monoclinic V2EuK3O8 in P2_1/m, no. 11
functional: r2SCAN
shear modulus: 23.4 GPa
Young's modulus: 60.2 GPa
Poisson's ratio ν: 0.29
density: 3.79 g/cm³
modulus of hydrostatic compression: 46.2 GPa
elastic anisotropy (universal index): 0.91

Mg3Si2 in C2/c
functional: r2SCAN
shear modulus: 15.3 GPa
Young's modulus: 41.9 GPa
Poisson's ratio ν: 0.37
density: 2.25 g/cm³
modulus of hydrostatic compression: 44.8 GPa
elastic anisotropy (universal index): 33

orthorhombic Sn4PdRhCa2 in Amm2, no. 38
functional: r2SCAN
shear modulus: 32.4 GPa
Young's modulus: 84.1 GPa
Poisson's ratio ν: 0.30
density: 6.99 g/cm³
modulus of hydrostatic compression: 67.2 GPa
elastic anisotropy (universal index): 0.99

orthorhombic Ir2Si in Pnma, no. 62
functional: r2SCAN
shear modulus: 118 GPa
Young's modulus: 312 GPa
Poisson's ratio ν: 0.33
density: 17 g/cm³
modulus of hydrostatic compression: 303 GPa
elastic anisotropy (universal index): 0.38
observed: density = 17.066 g/cm³ (X-ray)

orthorhombic Au6HfY in Pmm2, no. 25
functional: r2SCAN
shear modulus: 41.2 GPa
Young's modulus: 112 GPa
Poisson's ratio ν: 0.36
density: 16 g/cm³
modulus of hydrostatic compression: 135 GPa
elastic anisotropy (universal index): 0.45

monoclinic NpAsS in P2_1/m, no. 11
functional: r2SCAN
shear modulus: 54.6 GPa
Young's modulus: 132 GPa
Poisson's ratio ν: 0.21
density: 8.70 g/cm³
modulus of hydrostatic compression: 75.1 GPa
elastic anisotropy (universal index): 0.39

CuMg2GaSe4 in I-42m
functional: r2SCAN
shear modulus: 22.1 GPa
Young's modulus: 58.8 GPa
Poisson's ratio ν: 0.33
density: 4.30 g/cm³
modulus of hydrostatic compression: 57.6 GPa
elastic anisotropy (universal index): 0.85

monoclinic RbSmC2O6 in C2/c, no. 15
functional: r2SCAN
shear modulus: 24.6 GPa
Young's modulus: 64.9 GPa
Poisson's ratio ν: 0.32
density: 4.19 g/cm³
modulus of hydrostatic compression: 54.5 GPa
elastic anisotropy (universal index): 4.7

tetragonal Ni2TmGe2 in I4/mmm, no. 139
functional: r2SCAN
shear modulus: 52.1 GPa
Young's modulus: 138 GPa
Poisson's ratio ν: 0.33
density: 9.23 g/cm³
modulus of hydrostatic compression: 134 GPa
elastic anisotropy (universal index): 0.22

monoclinic ordered Ga0.25Al0.75N in Cm, no. 8
functional: r2SCAN
shear modulus: 127 GPa
Young's modulus: 317 GPa
Poisson's ratio ν: 0.25
density: 4.03 g/cm³
modulus of hydrostatic compression: 207 GPa
elastic anisotropy (universal index): 0.06

tetragonal IrBa2SbN in P4/mmm, no. 123
functional: r2SCAN+rVV10
shear modulus: 35.7 GPa
Young's modulus: 91.0 GPa
Poisson's ratio ν: 0.27
density: 7.34 g/cm³
modulus of hydrostatic compression: 58.4 GPa
elastic anisotropy (universal index): 3.0

trigonal Cr2SbTe6 in P-31m, no. 162
functional: r2SCAN+rVV10
shear modulus: 22.3 GPa
Young's modulus: 57.9 GPa
Poisson's ratio ν: 0.30
density: 6.61 g/cm³
modulus of hydrostatic compression: 47.9 GPa
elastic anisotropy (universal index): 1.2

Gd3Co2Ge4 in C2/m
functional: r2SCAN
shear modulus: 58.1 GPa
Young's modulus: 145 GPa
Poisson's ratio ν: 0.24
density: 8.44 g/cm³
modulus of hydrostatic compression: 94.0 GPa
elastic anisotropy (universal index): 0.52

monoclinic CaTiO5P in C2/c, no. 15
functional: r2SCAN+U
shear modulus: 38.8 GPa
Young's modulus: 105 GPa
Poisson's ratio ν: 0.35
density: 3.51 g/cm³
modulus of hydrostatic compression: 111 GPa
elastic anisotropy (universal index): 9.5

tetragonal Sn4CrMg in I4/mcm, no. 140
functional: r2SCAN
shear modulus: 26.3 GPa
Young's modulus: 67.5 GPa
Poisson's ratio ν: 0.28
density: 6.56 g/cm³
modulus of hydrostatic compression: 51.9 GPa
elastic anisotropy (universal index): 0.21

TiAsS in Immm
functional: r2SCAN
shear modulus: 76.3 GPa
Young's modulus: 186 GPa
Poisson's ratio ν: 0.22
density: 5.09 g/cm³
modulus of hydrostatic compression: 108 GPa
elastic anisotropy (universal index): 0.47